mercury oxide in P3_221, Ni atom occupying a Hg lattice site (Ni_{Hg}), substitution level 1/12
functional: r2SCAN meta-GGA
net μ_spin per cell: 2 μ_B
largest local magnetic moment (spin contribution): 1.615 μ_B

U2SbN2 in I4/mmm, (101) surface, 10.9 Å slab
functional: DFT (PBEsol)
E_vac − EF: 2.38 eV

TmNiSb in F-43m
functional: HSE06 hybrid DFT
DOS within ~0.2 eV of EF: 2.338 states/eV per atom
spin polarization near EF: -97.55 %
largest local magnetic moment (spin contribution): 1.799 μ_B

Mn2Fe4PdPtCo4 in C2/m
functional: MACE-MPA-0 (machine-learned potential)
incompressibility: 176 GPa

Ca2LaY in P4mm
functional: DFT (PBEsol)
elastic constant C13: 20.16 GPa
elastic constant C33: 34.87 GPa
elastic constant C44: 19.19 GPa
ν (Hill average): 0.267
aggregate compressional wave velocity VP: 3.496 km/s
transverse sound velocity vt of the polycrystalline aggregate: 1.970 km/s

PtZn7 in Fm-3m, Ga atom occupying a Pt lattice site (Ga_{Pt}), substitution level 1/4
functional: DFT (PBEsol)
substitution energy E_sub: 1.74 eV

VW2TaS8 in P3m1, neutral vacancy on the W sublattice (v_{W}) (site 2 of 2), 36-site supercell, all Δμ = 0 relative to the elemental phases
functional: r2SCAN+D3(BJ)
remark: doubtful
formation energy E_f: 5.98 eV

ULa2O6 in P-3m1, (11-20) surface, 7.8 Å slab
functional: HISS+SOC
ionization potential: 5.89 eV

manganese aluminum in Pm-3m, (110) surface, 18.5 Å slab
functional: r2SCAN meta-GGA
computed electronic band gap: 0.00 eV

UWN4 in P4/mmm
functional: OFR2
DOS within ~0.4 eV of EF: 0.402 states/eV per atom

Mn14FeCo in P4/mmm, Ti atom occupying a Mn lattice site (Ti_{Mn}) (site 1 of 5), substitution level 1/28
functional: r2SCAN meta-GGA
remark: doubtful
DOS within ~0.4 eV of EF: 0.740 states/eV per atom
spin polarization near EF: -24.60 %
net μ_spin per cell: 42.17 μ_B
largest local magnetic moment (spin contribution): 4.029 μ_B

ordered HfS0.75Se0.75Te0.5 in P3m1
functional: TM
DOS within ~0.4 eV of EF: 0.220 states/eV per atom